First-principles data

Task: estimate the DD-r2SCAN result for a defect pair of carbon-site nitrogen and carbon-site nitrogen in 4H-carborundum in P6₃mc, #186 (ground-state configuration in each charge state) (remark: not checked against measurements).
Answer: lowest principal value of the elastic dipole (positive if it expands the crystal) (charge 0) -8.3 eV, middle principal value of the elastic dipole (positive if it expands the crystal) (charge 0) -4.0 eV and highest principal value of the elastic dipole (positive if it expands the crystal) (charge 0) 9.1 eV

Q: What does HSEsol give for a defect pair of gallium-site calcium and gallium-site hafnium in beta-gallia in C2/m, #12 (ground-state configuration in each charge state) (remark: not checked against measurements)?
A: The lowest principal value of the elastic dipole (positive if it expands the crystal) (charge 0) is 21.4 eV, the middle principal value of the elastic dipole (positive if it expands the crystal) (charge 0) is 23.6 eV and the highest principal value of the elastic dipole (positive if it expands the crystal) (charge 0) is 26.5 eV.

Q: What does DD-r2SCAN give for a defect pair of oxygen-site chlorine and a fluorine interstitial defect in monoclinic zirconium oxide in P2₁/c, #14 (ground-state configuration in each charge state) (remark: not checked against measurements)?
A: The lowest principal value of the elastic dipole (positive if it expands the crystal) (charge +2, Fermi level at the valence band top) is 8.8 eV, the middle principal value of the elastic dipole (positive if it expands the crystal) (charge +2, Fermi level at the valence band top) is 17.2 eV and the highest principal value of the elastic dipole (positive if it expands the crystal) (charge +2, Fermi level at the valence band top) is 29.1 eV.

Task: estimate the HSE06 result for a defect pair of oxygen-site fluorine and silicon-site phosphorus in sinoite (disilicon dinitride oxide) (ground-state configuration in each charge state) (remark: not checked against measurements).
Answer: lowest principal value of the elastic dipole (positive if it expands the crystal) (charge 0) 3.6 eV, middle principal value of the elastic dipole (positive if it expands the crystal) (charge 0) 6.8 eV and highest principal value of the elastic dipole (positive if it expands the crystal) (charge 0) 10.9 eV

Task: estimate the DD-r2SCAN result for a defect pair of a substitutional tin impurity and a lattice vacancy in alpha-germanium (ground-state configuration in each charge state).
Answer: lowest principal value of the elastic dipole (positive if it expands the crystal) (charge -1, Fermi level at the valence band top) -19.3 eV, middle principal value of the elastic dipole (positive if it expands the crystal) (charge -1, Fermi level at the valence band top) -3.3 eV and highest principal value of the elastic dipole (positive if it expands the crystal) (charge -1, Fermi level at the valence band top) 2.0 eV

Q: What does HSEsol give for a defect pair of hafnium-site lutetium and hafnium-site tantalum in monoclinic hafnium dioxide (ground-state configuration in each charge state) (remark: not checked against measurements)?
A: The lowest principal value of the elastic dipole (positive if it expands the crystal) (charge 0) is -0.6 eV, the middle principal value of the elastic dipole (positive if it expands the crystal) (charge 0) is 1.3 eV and the highest principal value of the elastic dipole (positive if it expands the crystal) (charge 0) is 3.8 eV.

Q: What does HSE06 give for a defect pair of yttrium-site hafnium and a hydrogen interstitial defect in bixbyite yttrium(III) oxide (ground-state configuration in each charge state) (remark: the pair may not be bound; not checked against measurements)?
A: The lowest principal value of the elastic dipole (positive if it expands the crystal) (charge +2, Fermi level at the valence band top) is -5.6 eV, the middle principal value of the elastic dipole (positive if it expands the crystal) (charge +2, Fermi level at the valence band top) is -2.0 eV and the highest principal value of the elastic dipole (positive if it expands the crystal) (charge +2, Fermi level at the valence band top) is -1.1 eV.

Q: What does HSE06 give for a defect pair of aluminum-site lanthanum and aluminum-site lanthanum in alpha-aluminium oxide (ground-state configuration in each charge state) (remark: the supercell may bias an open shell's anisotropy; not checked against measurements)?
A: The lowest principal value of the elastic dipole (positive if it expands the crystal) (charge +1, Fermi level at the valence band top) is 43.3 eV, the middle principal value of the elastic dipole (positive if it expands the crystal) (charge +1, Fermi level at the valence band top) is 59.7 eV and the highest principal value of the elastic dipole (positive if it expands the crystal) (charge +1, Fermi level at the valence band top) is 67.5 eV.

Q: What does HSE06 give for a defect pair of indium-site molybdenum and interstitial oxygen in cubic indium sesquioxide (ground-state configuration in each charge state) (remark: the supercell may bias an open shell's anisotropy; not checked against measurements)?
A: The lowest principal value of the elastic dipole (positive if it expands the crystal) (charge 0) is -2.1 eV, the middle principal value of the elastic dipole (positive if it expands the crystal) (charge 0) is 2.5 eV and the highest principal value of the elastic dipole (positive if it expands the crystal) (charge 0) is 4.9 eV.

Task: estimate the r²SCAN result for a palladium interstitial defect in hexagonal lanthanum(III) oxide in P3̄m1, #164 (in the lowest-energy configuration along its migration path) (remark: a rival form or path lies close; not checked against measurements).
Answer: lowest principal value of the elastic dipole (positive if it expands the crystal) (charge 0) 12.9 eV, middle principal value of the elastic dipole (positive if it expands the crystal) (charge 0) 13.8 eV and highest principal value of the elastic dipole (positive if it expands the crystal) (charge 0) 25.5 eV

Q: What does r²SCAN give for a defect pair of nitrogen-site fluorine and nitrogen-site sulfur in wurtzite gallium(III) nitride (ground-state configuration in each charge state) (remark: the pair may not be bound; not checked against measurements)?
A: The lowest principal value of the elastic dipole (positive if it expands the crystal) (charge +3, Fermi level at the valence band top) is 18.3 eV, the middle principal value of the elastic dipole (positive if it expands the crystal) (charge +3, Fermi level at the valence band top) is 29.6 eV and the highest principal value of the elastic dipole (positive if it expands the crystal) (charge +3, Fermi level at the valence band top) is 29.7 eV.

Task: estimate the r²SCAN result for a defect pair of aluminum-site silicon and aluminum-site yttrium in w-aluminium nitride (ground-state configuration in each charge state) (remark: not checked against measurements).
Answer: lowest principal value of the elastic dipole (positive if it expands the crystal) (charge -1, Fermi level at the valence band top) 11.8 eV, middle principal value of the elastic dipole (positive if it expands the crystal) (charge -1, Fermi level at the valence band top) 18.7 eV and highest principal value of the elastic dipole (positive if it expands the crystal) (charge -1, Fermi level at the valence band top) 26.6 eV

Q: What does DD-r2SCAN give for a defect pair of hafnium-site magnesium and hafnium-site titanium in HfZrO₄ (hafnium zirconate) in Pc, #7 (atomically ordered alloy, global-minimum geometry for each charge state q) (remark: not checked against measurements)?
A: The lowest principal value of the elastic dipole (positive if it expands the crystal) (charge -2, Fermi level at the valence band top) is -5.1 eV, the middle principal value of the elastic dipole (positive if it expands the crystal) (charge -2, Fermi level at the valence band top) is 0.3 eV and the highest principal value of the elastic dipole (positive if it expands the crystal) (charge -2, Fermi level at the valence band top) is 1.1 eV.

Task: estimate the PBEsol result for Ga on Au's site next to a vacancy of Au in Au in Fm-3m (in the lowest form on its migration path) (remark: a rival form or path lies close; this method missed its lab check).
Answer: lowest principal value of the elastic dipole (positive if it expands the crystal) -9.6 eV, middle principal value of the elastic dipole (positive if it expands the crystal) -9.3 eV and highest principal value of the elastic dipole (positive if it expands the crystal) -9.1 eV

Task: estimate the DD-r2SCAN result for a defect pair of boron-site beryllium and a nitrogen-site vacancy in c-boron nitride (ground-state configuration in each charge state) (remark: not checked against measurements).
Answer: lowest principal value of the elastic dipole (positive if it expands the crystal) (charge +2, Fermi level at the valence band top) 7.7 eV, middle principal value of the elastic dipole (positive if it expands the crystal) (charge +2, Fermi level at the valence band top) 19.4 eV and highest principal value of the elastic dipole (positive if it expands the crystal) (charge +2, Fermi level at the valence band top) 19.4 eV

Task: estimate the DD-r2SCAN result for Zn on Sn's site next to a vacancy of O in rutile SnO2 in P42/mnm (in its lowest form at each charge) (remark: not checked against measurements).
Answer: lowest principal value of the elastic dipole (positive if it expands the crystal) (charge +2, Fermi level at the valence band top) -8.5 eV, middle principal value of the elastic dipole (positive if it expands the crystal) (charge +2, Fermi level at the valence band top) 10.0 eV and highest principal value of the elastic dipole (positive if it expands the crystal) (charge +2, Fermi level at the valence band top) 10.9 eV

Q: What does r²SCAN give for a defect pair of arsenic-site selenium and a gallium-site vacancy in zinc blende gallium(III) arsenide in F4̄3m, #216 (ground-state configuration in each charge state)?
A: The lowest principal value of the elastic dipole (positive if it expands the crystal) (charge -2, Fermi level at the valence band top) is -5.9 eV, the middle principal value of the elastic dipole (positive if it expands the crystal) (charge -2, Fermi level at the valence band top) is -5.9 eV and the highest principal value of the elastic dipole (positive if it expands the crystal) (charge -2, Fermi level at the valence band top) is -5.3 eV.

Q: What does r²SCAN give for a defect pair of oxygen-site carbon and an oxygen-site vacancy in α-quartz germanium oxide (in the lowest-energy configuration along its migration path) (remark: a rival form or path lies close; the supercell may bias an open shell's anisotropy; not checked against measurements)?
A: The lowest principal value of the elastic dipole (positive if it expands the crystal) (charge 0) is -4.5 eV, the middle principal value of the elastic dipole (positive if it expands the crystal) (charge 0) is -0.3 eV and the highest principal value of the elastic dipole (positive if it expands the crystal) (charge 0) is 3.2 eV.

Task: estimate the HSE06 result for a defect pair of a substitutional indium impurity and a substitutional zinc impurity in diamond cubic elemental silicon in Fd3̄m, #227 (ground-state configuration in each charge state).
Answer: lowest principal value of the elastic dipole (positive if it expands the crystal) (charge -1, Fermi level at the valence band top) -1.6 eV, middle principal value of the elastic dipole (positive if it expands the crystal) (charge -1, Fermi level at the valence band top) 13.7 eV and highest principal value of the elastic dipole (positive if it expands the crystal) (charge -1, Fermi level at the valence band top) 13.7 eV

Q: What does DD-r2SCAN give for a defect pair of oxygen-site fluorine and a scandium-site vacancy in cubic scandium(III) oxide (ground-state configuration in each charge state) (remark: not checked against measurements)?
A: The lowest principal value of the elastic dipole (positive if it expands the crystal) (charge -2, Fermi level at the valence band top) is 5.1 eV, the middle principal value of the elastic dipole (positive if it expands the crystal) (charge -2, Fermi level at the valence band top) is 7.3 eV and the highest principal value of the elastic dipole (positive if it expands the crystal) (charge -2, Fermi level at the valence band top) is 14.1 eV.

Q: What does HSEsol give for F on O's site next to Y on Hf's site in HfSiO4 in I41/amd (in its lowest form at each charge) (remark: not checked against measurements)?
A: The lowest principal value of the elastic dipole (positive if it expands the crystal) (charge 0) is 10.8 eV, the middle principal value of the elastic dipole (positive if it expands the crystal) (charge 0) is 12.0 eV and the highest principal value of the elastic dipole (positive if it expands the crystal) (charge 0) is 15.7 eV.

Q: What does r²SCAN give for a defect pair of oxygen-site sulfur and a silicon-site vacancy in α-quartz silicon dioxide in P3₂21, #154 (ground-state configuration in each charge state) (remark: not checked against measurements)?
A: The lowest principal value of the elastic dipole (positive if it expands the crystal) (charge +2, Fermi level at the valence band top) is -4.5 eV, the middle principal value of the elastic dipole (positive if it expands the crystal) (charge +2, Fermi level at the valence band top) is -1.0 eV and the highest principal value of the elastic dipole (positive if it expands the crystal) (charge +2, Fermi level at the valence band top) is 3.5 eV.